Computed values

Formula & Case & Method & Remark & Result \\
\hline
dissociation of adsorbed AlCl2I into adsorbed AlCl2 and an adsorbed I atom on Al-terminated γ-TiAl(110) & - & harmonic transition-state theory on RPBE//rev-vdW-DF2 & the saddle is mainly another motion than the bond's breaking & log10 of the forward rate constant in s⁻¹ (200 °C) 11.5; log10 of the forward rate constant in s⁻¹ (300 °C) 11.7; log10 of the forward rate constant in s⁻¹ (400 °C) 11.8; log10 of the backward rate constant in s⁻¹ (300 °C, per site at unit coverages) 10.7; log10 of the reaction probability per collision from the gas (300 °C) 0.0 \\
C40 niobium digermanide & r2SCAN structure & PBEsol + Boltzmann transport with a constant relaxation time & the same calculation in r2SCAN missed its lab check on Hall coefficients for a constant mean free path & ordinary weak-field Hall coefficient at 295 K (negative if electron-like) (field along a) 1.86 ×10⁻¹⁰ m³/C; ordinary weak-field Hall coefficient at 295 K (negative if electron-like) (field along c) -0.231 ×10⁻¹⁰ m³/C; ordinary weak-field Hall coefficient at 295 K (negative if electron-like) (averaged over directions) 1.17 ×10⁻¹⁰ m³/C \\
V_O filled by two H in amorphous In-Ga-Zn-O, In:Ga:Zn = 2:3:1 & Fermi level at the conduction band minimum, against ½O2 and ½H2 & HSE06 (relaxed in HSE06) & a learned potential made the glass; not checked against measurements & standard deviation over sites of the formation energy (charge +2) 0.54 eV; standard deviation over sites of the formation energy (charge 0) 0.41 eV \\
dissociation of CCHCHCC* into CHCHCC* and C* on Mo/N-terminated β-Mo2N(001) & - & harmonic transition-state theory on RPBE//rev-vdW-DF2 & - & log10 of the forward rate constant in s⁻¹ (200 °C) 1.8; log10 of the forward rate constant in s⁻¹ (300 °C) 3.6; log10 of the forward rate constant in s⁻¹ (400 °C) 4.9; log10 of the backward rate constant in s⁻¹ (300 °C, per site at unit coverages) 1.1 \\
W (110), bare & reaction Mo(C6H6)2 → C12H11Mo* + H* (by C-H scission) at a full inhibitor layer of aniline (bound by aniline → C6H6N* + ½ H2; 2.0 per nm²), less one molecule per cell,, 1.48 nm² cell & r²SCAN+rVV10 & an unconfirmed saddle & reacting C-H distance at the transition state 1.46 Å; reacting H-W distance at the transition state 1.82 Å; reacting C-W distance at the transition state 2.16 Å \\
gas-phase dissociation Hf(OMe)4(AsH3) → Hf(OMe)4 + AsH3 & - & PBE0-D3(BJ)//ωB97X-D3(BJ) & not checked against measurements & bond dissociation energy at 0 K 0.08 eV \\
Ru65P35 (amorphous) & melt-quenched & r²SCAN on PBEsol geometries & a learned potential made the glass & rough share of the projected density of states at the Fermi level (on Ru) 97 %; rough share of the projected density of states at the Fermi level (on P) 3 % \\
Cu2O(100) with 5.6 bridging OH per nm² (a model of copper's native oxide) & tetrakis(dimethylamido)zirconium adsorbed, 1.43 nm² cell & transition-state theory on rev-vdW-DF2//r²SCAN+rVV10 & not checked against measurements; includes a rearrangement of the surface & Arrhenius activation energy of molecular desorption (250 °C) 1.06 eV; log10 of the rate constant of molecular desorption in s⁻¹ (150 °C) 10.6; log10 of the rate constant of molecular desorption in s⁻¹ (250 °C) 13.0 \\